DFT results

1. Ni15Ti4O24 (space group P-3m1): r²SCAN+U mean electron mass 4.10 m_e
2. K2NpSnO6 (space group Fm-3m): r²SCAN+U electrons per atom (filled shells, K 3p) 6.0, band centre from the valence band top (filled shells, K 3p) -11.22 eV, electrons per atom (filled shells, Np 6d) 1.8, band centre from the valence band top (filled shells, Np 6d) -2.86 eV, electrons per atom (filled shells, Np 5f) 3.5, band centre from the valence band top (filled shells, Np 5f) -1.41 eV
3. Ga9MgY2 (space group No. 123): DFT-r2SCAN nearest neighbours (Ga–Ga) 2.87 Å, nearest neighbours (Mg–Ga) 2.87 Å, nearest neighbours (Y–Ga) 2.99 Å
4. UPH (space group P-6m2): DFT-r2SCAN wavelength (dip in reflectance) 530 nm, reflectance (dip in reflectance) 38 %